Task: estimate the ωB97M-V//ωB97X-D3(BJ) result for vapor-phase SiF2 insertion into a bond of HfF4 producing Hf(SiF3)F3 (remark: this method missed its lab check on activation energies; a lower saddle may exist; part of the path wasn't followed, so the barrier may be higher; a far lower saddle may exist).
Answer: enthalpy of the singlet transition state for step 2 of 2 relative to the separated reactants at 298 K -5.4 kJ/mol

Task: estimate the PW6B95-D3(BJ)//ωB97X-D3(BJ) result for the gas-phase oxidative addition Rh(hfac)(CO) + CH4 -> RhH(hfac)(CH3)(CO) (hfac = hexafluoroacetylacetonate) (hfac: hexafluoroacetylacetonate) (remark: the same calculation in ωB97M-V missed its lab check on activation energies).
Answer: enthalpy of the singlet transition state for step 2 of 2 relative to the separated reactants at 298 K -18.1 kJ/mol

Task: estimate the r²SCAN-D4//ωB97X-D3(BJ) result for the vapor-phase exchange reaction [Ir(acac)(CO)2] + TiCl4 → IrCl(CO)2 + [Ti(acac)Cl3] (acac: acetylacetonate) (remark: not checked against measurements).
Answer: enthalpy of the singlet transition state for step 2 of 2 relative to the separated reactants at 298 K -33.8 kJ/mol

Task: estimate the ωB97M-V//ωB97X-D3(BJ) result for the ligand redistribution Pt(CH2CHCH2)2(g) + AlH3(g) → PtH(CH2CHCH2)(g) + AlH2(CH2CHCH2)(g) (remark: not checked against measurements; a lower saddle may exist).
Answer: enthalpy of the singlet transition state for step 1 of 2 relative to the separated reactants at 298 K -51.9 kJ/mol